Simulation summary

trigonal SnIn2La3 (P-3m1) was studied in r2SCAN meta-GGA, where its number of 5d electrons per lanthanum atom in filled states equals 2.2, its La 5d-band center vs. E_F (occupied states) equals -2.01 eV, its number of 4f electrons per lanthanum atom in filled states equals 0.2, its La 4f-band center vs. E_F (occupied states) equals -1.20 eV, its number of 5s electrons per indium atom in filled states equals 1.3 and its In 5s-band center vs. E_F (occupied states) equals -5.56 eV.
Within r2SCAN meta-GGA, tetragonal CuZr4Si (P4/mcc) is found to have a number of 4d electrons per zirconium atom in filled states of 3.1, a Zr 4d-band center vs. E_F (occupied states) of -1.42 eV, a number of 3d electrons per copper atom in filled states of 9.6, a Cu 3d-band center vs. E_F (occupied states) of -3.47 eV, a number of 3p electrons per silicon atom in filled states of 3.0 and a Si 3p-band center vs. E_F (occupied states) of -2.94 eV.
Within r2SCAN meta-GGA, Sr3Y2Ge3O12 (Ia-3d) is found to have a number of 2p electrons per oxygen atom in filled states of 5.1 and an occupied O 2p band centre relative to the VBM of -1.53 eV.
Within r2SCAN meta-GGA, AgPdPt2O6 (Cmmm) is found to have a number of 2p electrons per oxygen atom in filled states of 4.9 and an O 2p-band center vs. E_F (occupied states) of -4.53 eV.
hexagonal Sn3Ti2Hf3 (P63/mcm) was studied in r2SCAN meta-GGA, where its number of 5p electrons per tin atom in filled states equals 3.1 and its Sn 5p-band center vs. E_F (occupied states) equals -3.15 eV.
trigonal InCu2GdO4 (P-3m1) was studied in r2SCAN meta-GGA, where its number of 5s electrons per indium atom in filled states equals 0.6, its occupied In 5s band centre relative to the VBM equals -6.23 eV, its number of 5p electrons per indium atom in filled states equals 0.8, its occupied In 5p band centre relative to the VBM equals -4.35 eV, its number of 2p electrons per oxygen atom in filled states equals 5.0 and its occupied O 2p band centre relative to the VBM equals -3.93 eV.
Within r2SCAN meta-GGA, triclinic GaAu6Si (P-1) is found to have a number of 5d electrons per gold atom in filled states of 9.7, an Au 5d-band center vs. E_F (occupied states) of -4.83 eV, a number of 4s electrons per gallium atom in filled states of 1.5, a Ga 4s-band center vs. E_F (occupied states) of -6.53 eV, a number of 4p electrons per gallium atom in filled states of 2.3 and a Ga 4p-band center vs. E_F (occupied states) of -4.23 eV.
Within r2SCAN meta-GGA, monoclinic TaBa3O6 (C2/m) is found to have a number of 5p electrons per barium atom in filled states of 5.9, a Ba 5p-band center vs. E_F (occupied states) of -10.60 eV, a number of 5d electrons per tantalum atom in filled states of 2.4, a Ta 5d-band center vs. E_F (occupied states) of -2.96 eV, a number of 2p electrons per oxygen atom in filled states of 5.1 and an O 2p-band center vs. E_F (occupied states) of -1.57 eV.